r2SCAN meta-GGA run on BaCaZr2O6 (Cmmm) finished: hole eff. mass (directional harmonic avg.) = 1.263 m_0
PET-OMAD-S (machine-learned potential) run on Mg2Zn3O5 (R-3m) finished: V/N = 9.6 A^3/atom
GGA-PBE run on cubic CdF2 finished: static ε_r = 9.5; vs experiment: static permittivity 8.33 (300 K, at 0.1-10 MHz)
r2SCAN meta-GGA run on ScInAlN3 (No. 44) finished: lattice constant a = 3.107 Å, unit-cell parameter b = 4.493 Å, lattice constant c = 9.350 Å, density ρ = 5.822 g/cc, mean nearest-neighbor separation = 2.130 Å
MACE-MPA-0 (machine-learned potential) run on MgZn2O3 (No. 8), ε_biax = +1.2% in the (100) plane finished: strain energy = 1.892 meV atom⁻¹, average in-plane stress (tensile positive) = 2.036 GPa
GGA-PBEsol run on TiIrCo2Si4 (No. 6), at 12 GPa finished: density of states within about 0.2 eV of the Fermi energy = 0.665 states/eV per atom
rSCAN run on Ti2AlO4 (Fd-3m) finished: computed band gap = 0.00 eV
r2SCAN meta-GGA run on W3Mo5 (No. 35) finished: formation energy = 0.01 eV per atom
r2SCAN+rVV10 run on PbZn5Se3Te3 (P3m1) finished: computed band gap = 0.00 eV
GGA-PBE run on CrMnSi2 (No. 4), +3% strain along the [010] axis, no transverse cell relaxation finished: computed band gap = 0.00 eV
GGA-PBEsol run on La2FeGaO6 (P4/mmm) finished: V/N = 11.3 A^3/atom
LDA (VWN) run on VWS4 (No. 187) finished: magnetic moment per atom = 0.00 Bohr magnetons per atom